compound & space group & system & functional & remark & result \\
\hline
(001)-oriented AuCd-type MoIr surface & - & 4.8 Å thick & r²SCAN & - & density of states within about 0.2 eV of the Fermi level 1.055 states/eV per atom \\
ordered Ge0.125Si0.875 & #12 & neutral V_Si center (site 2 of 5), 32-atom supercell, Si-rich conditions & PET-OMat-S (machine-learned potential) & - & formation energy 3.39 eV \\
ordered GaTe0.5S0.5 & #31 & - & GGA-PBE & doubtful & static dielectric constant 14.4 \\
ordered BTa0.5Nb0.5O4 & #119 & - & GGA-PBEsol & - & volume 8.8 Å³/atom \\
Mg3Cd3Te5Se & Cm & - & PET-OMat-S (machine-learned potential) & - & bulk modulus 36 GPa \\
ordered PbS0.5Se0.5 & #8 & - & PET-OMAD-S (machine-learned potential) & - & volume 27.4 Å³/atom \\
ScInGaN3 & #44 & neutral V_Sc center, -2.4% biaxial strain in the (001) plane ({001} in the parent tetragonal cell), 30-atom supercell, referenced to the pure elements & GGA-PBEsol & - & formation energy 9.51 eV \\
Hf4CN3 & #65 & - & rev-vdW-DF2 & - & density of states within about 0.4 eV of the Fermi level 0.249 states/eV per atom \\